We ran r2SCAN on hexagonal CdSe and found that its maximum phonon frequency at Γ (simulation cell) is 183.9 cm⁻¹.
We ran PBEsol on potassium gold phosphide (KAu2P2) in I4/mmm and found that its (ρλ)_ab is 23.48 10⁻¹⁶ Ω m², its ρλ along the c-axis is 14.39 10⁻¹⁶ Ω m², its Poisson's ratio (Voigt–Reuss–Hill average) is 0.360, its polycrystalline P-wave velocity is 3.711 km/s, its vt (polycrystal) is 1.733 km/s and its θD from elastic constants is 216.8 K.
We ran r2SCAN on AlBiSbInO6 in R3 (under 2 GPa pressure) and found that its theoretical direct band gap is 3.520 eV.
We ran PBEsol on Mg3AgCu2 intermetallic in P4/mmm and found that its electron-phonon resistivity at 300 K is 4.3 μΩ cm.
When tungsten molybdenum telluride (WMo3Te8) in Imm2 is calculated with HSE06, the theoretical direct band gap is 1.333 eV.
We ran r2SCAN+rVV10 on Pt2AgZn intermetallic in P4/mmm (under 6 GPa pressure) and found that its average volume per atom is 14.5 Å3/atom.
When zirconium hafnium niobium nitride (ZrHfNbN3) in P3m1 (-0.75% isotropic strain within the (0001) plane) is calculated with LDA, the density of states N(E) averaged over approximately EF ± 0.2 eV is 0.337 states/eV per atom, the strain energy is 2.082 meV atom⁻¹ and the ⟨σ∥⟩ (tension positive) is -3.783 GPa.
When TaNbMoRh intermetallic in F-43m is calculated with MACE-MPA-0 (machine-learned potential), the polycrystalline P-wave velocity is 5.571 km/s, the vt (polycrystal) is 2.517 km/s and the θD from elastic constants is 332.2 K.